First-principles data

alpha-quartz SiO₂, N_O-Liᵢ, spin state with total moment 1 μB for defect charge -1 and 0 μB for defect charge -2, metastable form of the defect at charge -2 by HSE06 (remark: one charge is never the lowest (negative U); the pair isn't bound at some charges) → charge-state transition level (−/2−) referenced to the VBM 7.16 eV, charge-state transition level (−/2−) under the CBM 0.66 eV
cubic ordered Mg₀.₇₅Cd₀.₂₅Te (space group No. 215), Pdᵢ, ordered phase of the alloy by DD-RSH-CAM (remark: a lower state may be missing; spin-orbit coupling matters here, and is left out; less sure for a partly filled d or f shell; this method missed its lab check) → charge-state transition level (+/0) referenced to the VBM 0.83 eV, charge-state transition level (+/0) under the CBM 2.52 eV
Mg_Mo in free-standing monolayer 2H-MoSe₂ by dielectric-dependent range-separated hybrid r2SCAN (remark: such values missed their lab check) → charge-state transition level (+/0) referenced to the VBM 0.34 eV, charge-state transition level (+/0) under the CBM 2.10 eV, defect level ε(+1/0) with respect to the vacuum level -5.65 eV, charge-state transition level (0/−) referenced to the VBM 1.10 eV, charge-state transition level (0/−) under the CBM 1.33 eV, defect level ε(0/-1) with respect to the vacuum level -4.88 eV
tetragonal SrTiO₃ (space group No. 140), Mo_Ti, total magnetic moment 0 μB for q = +2 and 1 μB for q = +1 by HISS (remark: depends on the cell's size; may include a distortion of the host itself; this method missed its lab check) → charge-state transition level (2+/+) referenced to the VBM 2.71 eV, charge-state transition level (2+/+) under the CBM 1.35 eV
C (space group Fd-3m), Be on C's site next to O on C's site, in its lowest form at each charge by HSE06 → charge-state transition level (−/2−) referenced to the VBM 4.60 eV, ∂(ε(-1/-2) − E_VBM)/∂P 4 meV/GPa, ∂(E_CBM − ε(-1/-2))/∂P 1 meV/GPa
rhombohedral ZnInGaO₄ (space group No. 160), Pt_Zn by HSE06 (remark: spin-orbit coupling matters here, and is left out; less sure for a partly filled d or f shell; the host's gap may be too narrow) → charge-state transition level (3+/2+) referenced to the VBM 0.32 eV
α-Al₂O₃, S_O by G₀W₀@r2SCAN + r2SCAN relaxation energies (remark: an unsure finite-size correction; the host's gap may be too narrow; not converged with the cell's size; not checked against measurements) → charge-state transition level (5+/4+) referenced to the VBM 1.60 eV, charge-state transition level (4+/0) referenced to the VBM 2.53 eV
Ge, Ta_Ge by HSE06 (remark: an unsure finite-size correction; spin-orbit coupling matters here, and is left out; less sure for a partly filled d or f shell; this method missed its lab check) → charge-state transition level (0/−) referenced to the VBM 0.34 eV, charge-state transition level (0/−) under the CBM 0.41 eV
an extra Rh atom in hydrogenated amorphous silicon carbonitride (SiCN:H) with 21% H, mean over cells' lowest sites by DD-PBE0 on r2SCAN geometries (remark: not checked against measurements; the glass is a bond-switching model; the guest binds to a flaw of the glass in some cells) → charge-state transition level (3+/+) referenced to the VBM 0.97 eV, charge-state transition level (+/−) referenced to the VBM 1.66 eV
cubic ordered In₀.₂₅Al₀.₇₅P (space group No. 215), Ru_In, ordered phase of the alloy by r2SCAN with HSE06 band edges (remark: less sure for a partly filled d or f shell; a charge may not be stable; the host's gap may be too narrow) → charge-state transition level (−/2−) referenced to the VBM 2.26 eV, charge-state transition level (−/2−) under the CBM 0.14 eV
monoclinic ZrO₂, Zrᵢ, total magnetic moment 1 μB for q = +1 and 0 μB for q = 0 by DD-r2SCAN → charge-state transition level (+/0) referenced to the VBM 5.07 eV, charge-state transition level (+/0) under the CBM 0.95 eV
beta-Ga₂O₃, Li_Ga-V_O, 4 O around the Ga site (mean 1.84 Å) and 3 Ga around the O site (mean 1.91 Å), M = 1 μ_B for charge +1, 0 μ_B for charge 0 by HSE06 → charge-state transition level (+/0) referenced to the VBM 0.97 eV, charge-state transition level (+/0) under the CBM 3.23 eV
rhombohedral Pb₂ZrTiO₆ (space group No. 160), Ru_Zr by r2SCAN with HSE06 band edges (remark: less sure for a partly filled d or f shell; a charge may not be stable; the carriers may be the host's own; the host's gap is unsure) → charge-state transition level (2−/4−) referenced to the VBM 3.86 eV, charge-state transition level (2−/4−) under the CBM 0.02 eV
cubic BAs, Bi_B, total magnetic moment 1 μB for q = +1 and 0 μB for q = 0 by r2SCAN (remark: this method missed its lab check) → charge-state transition level (+/0) referenced to the VBM 0.76 eV, charge-state transition level (+/0) under the CBM 0.61 eV
normal spinel MgAl₂O₄, Agᵢ by r2SCAN with HSE06 band edges (remark: a lower state may be missing; less sure for a partly filled d or f shell; a charge may not be stable; an unsure finite-size correction; the carriers may be the host's own; the host's gap may be too narrow) → charge-state transition level (4+/3+) referenced to the VBM 0.07 eV, charge-state transition level (4+/3+) under the CBM 7.11 eV
A-La₂O₃, C_La, total magnetic moment 0 μB for q = +1 and 1 μB for q = 0 by DD-r2SCAN (remark: one charge is never the lowest (negative U)) → charge-state transition level (+/0) referenced to the VBM 5.20 eV, charge-state transition level (+/0) under the CBM 0.83 eV
bixbyite In₂O₃ (space group No. 206), Re_In, In site, CN = 6 (O), d_avg = 2.19 Å, M = 0 μB (q = +4), 1 μB (q = +3) by HSE06 → charge-state transition level (4+/3+) referenced to the VBM 0.69 eV, charge-state transition level (4+/3+) under the CBM 1.92 eV
orthorhombic HfO₂ (space group No. 29), C_O-Y_Hf, global-minimum configuration found for each charge state by HSE06 (remark: its two charges lie on unlike sites or axes; not checked against measurements) → charge-state transition level (+/0) referenced to the VBM 3.28 eV, ∂(ε(+1/0) − E_VBM)/∂P -6 meV/GPa, ∂(E_CBM − ε(+1/0))/∂P 15 meV/GPa
ferroelectric LiTaO₃, Ge_Ta by r2SCAN with HSE06 band edges (remark: a charge may not be stable; the host's gap is unsure; this method missed its lab check) → charge-state transition level (−/3−) referenced to the VBM 5.07 eV, charge-state transition level (−/3−) under the CBM 0.37 eV
FeSi-type RuSi (space group P213), interstitial Au by HSE06 (remark: an unsure finite-size correction; a lower state may be missing; spin-orbit coupling matters here, and is left out; less sure for a partly filled d or f shell; a charge may not be stable; this method missed its lab check) → charge-state transition level (+/0) referenced to the VBM 0.24 eV, charge-state transition level (+/0) under the CBM 0.50 eV, charge-state transition level (0/−) referenced to the VBM 0.45 eV, charge-state transition level (0/−) under the CBM 0.29 eV
GaN, Mn_Ga-Hᵢ, global-minimum configuration found for each charge state by HSE06 (remark: not checked against measurements) → charge-state transition level (+/0) referenced to the VBM 1.12 eV, ∂(ε(+1/0) − E_VBM)/∂P 11 meV/GPa, ∂(E_CBM − ε(+1/0))/∂P 27 meV/GPa
rhombohedral Bi₂Te₃, Siᵢ by r2SCAN+rVV10 with HSE06 band edges (remark: a lower state may be missing; spin-orbit coupling matters here, and is left out; this method missed its lab check) → charge-state transition level (4+/2+) referenced to the VBM 0.32 eV, charge-state transition level (4+/2+) under the CBM 0.53 eV
ordered Hf₀.₅Zr₀.₅O₂ (space group No. 7), C_O-Ta_Hf, ordered alloy, lowest-energy configuration for each charge state by HSE06 (remark: its two charges lie on unlike sites or axes; not checked against measurements) → charge-state transition level (−/3−) referenced to the VBM 5.22 eV, ∂(ε(-1/-3) − E_VBM)/∂P 22 meV/GPa, ∂(E_CBM − ε(-1/-3))/∂P -11 meV/GPa
cubic ordered Mg₀.₂₅Zn₀.₇₅Se (space group No. 215), Zr_Zn, ordered phase of the alloy by HSE06 (remark: less sure for a partly filled d or f shell; the host's gap may be too narrow) → charge-state transition level (2+/+) referenced to the VBM 1.41 eV, charge-state transition level (2+/+) under the CBM 1.23 eV, charge-state transition level (+/0) referenced to the VBM 2.45 eV, charge-state transition level (+/0) under the CBM 0.19 eV
zircon-type ZrSiO₄, W_Si by HSE06 (remark: spin-orbit coupling matters here, and is left out; less sure for a partly filled d or f shell; the carriers may be the host's own; a charge may not be stable; the host's gap may be too narrow) → charge-state transition level (−/4−) referenced to the VBM 5.89 eV, charge-state transition level (−/4−) under the CBM 0.56 eV
ruthenium interstitial in amorphous AlN, averaged over the lowest-energy site in each cell by r2SCAN+rVV10 on r2SCAN geometries (remark: not checked against measurements; a learned potential made the glass) → charge-state transition level (2+/+) referenced to the VBM 0.51 eV
cubic ordered In₀.₇₅Al₀.₂₅As (space group P-43m), substitutional Bi impurity at the Al site, alloy with an ordered atomic arrangement by HSE06 (remark: spin-orbit coupling matters here, and is left out) → charge-state transition level (+/0) referenced to the VBM 0.70 eV, charge-state transition level (+/0) under the CBM 0.34 eV
luzonite Ga₀.₇₅Al₀.₂₅As, Cᵢ, ordered phase of the alloy by HSE06 (remark: a lower state may be missing; this method missed its lab check) → charge-state transition level (+/0) referenced to the VBM 0.37 eV, charge-state transition level (+/0) under the CBM 1.30 eV, charge-state transition level (0/−) referenced to the VBM 1.04 eV, charge-state transition level (0/−) under the CBM 0.63 eV
an adatom of Zr on free-standing monolayer 2H-MoTe2 by dielectric-dependent range-separated hybrid r2SCAN (remark: the same atoms are lower as another defect; such values missed their lab check) → charge-state transition level (0/−) referenced to the VBM 1.56 eV, charge-state transition level (0/−) under the CBM 0.34 eV, defect level ε(0/-1) with respect to the vacuum level -3.84 eV
tetragonal PbTiO₃, Rh_Pb by DD-RSH-CAM (remark: less sure for a partly filled d or f shell; a charge may not be stable) → charge-state transition level (2+/+) referenced to the VBM 0.01 eV, charge-state transition level (2+/+) under the CBM 3.85 eV
monoclinic As₂Se₃, Nb_As, Wyckoff position 4e, coordinated by 3 Se at 2.43 Å on average by HSE06 (remark: less sure for a partly filled d or f shell) → charge-state transition level (2+/+) referenced to the VBM 0.41 eV, charge-state transition level (2+/+) under the CBM 1.62 eV, charge-state transition level (+/0) referenced to the VBM 0.87 eV, charge-state transition level (+/0) under the CBM 1.16 eV
interstitial W in a-SiN:H with 20 at.% H, averaged over the lowest-energy site in each cell by DD-PBE0 on r2SCAN geometries (remark: not checked against measurements; the glass is a bond-switching model) → charge-state transition level (2+/+) referenced to the VBM 1.82 eV, charge-state transition level (+/0) referenced to the VBM 2.70 eV